Computed values

ScTiIrCo [F$\bar{4}$3m], point defect Nb$_\text{Ti}$, 1 out of 8 / PBEsol / lattice parameter along the a axis 6.179 Å / mean distance between the dopant and its 8 nearest neighbours 2.684 Å / volume change per atom 0.631 %
Cu$_{3}$SbTe$_{4}$ [Pmn2$_{1}$], (010) slab, 14.6 Å thick layer / BEEF-vdW (remark: doubtful: it includes the strain energy of another functional's geometry) / specific surface energy 0.24 J m⁻²
FeNi$_{2}$S$_{4}$ [I4$_{1}$/amd], point defect Ni$_\text{S}^{0}$, 28-atom supercell / r²SCAN (remark: doubtful) / near-Fermi-level density of states (DOS, window half-width ≈ 0.4 eV) 0.420 states/eV per atom / electron spin polarization in an energy window around E$_{F}$ -54.28 % / total spin moment m$_{s}$ of the cell 7.711 Bohr magnetons / max. atomic spin moment m$_{s}$ 2.920 Bohr magnetons
ZrTa$_{3}$C$_{4}$ [Pmmm] / WC / near-Fermi-level density of states (DOS, window half-width ≈ 0.4 eV) 0.315 states/eV per atom
MgSiPAs [I2$_{1}$2$_{1}$2$_{1}$], point defect Se$_\text{As}$, 1 out of 10 / optB88-vdW (remark: doubtful: it includes the strain energy of another functional's geometry) / substitution energy 0.35 eV
Mg$_{2}$CdS$_{2}$Se [Cmc2$_{1}$], (100) slab, 6.2 Å thick layer / r²SCAN / specific surface energy 0.62 J m⁻²
cinnabar-type HgSe [P3221], Pt substituting for Hg, 1 in 12 / evGW0@r2SCAN / computed largest gap near E$_{F}$ 0.693 eV / computed HOMO-LUMO energy gap ΔE$_{HL}$ 0.693 eV [observed: undoped HgSe (F-43m): band gap = 0.0 eV (zero-gap material)]
Ti$_{2}$PdNiSi$_{4}$ [Pm], point defect W$_\text{Ti}$ (7-fold site), 1 out of 8 / PBEsol / near-Fermi-level density of states (DOS, window half-width ≈ 0.4 eV) 0.471 states/eV per atom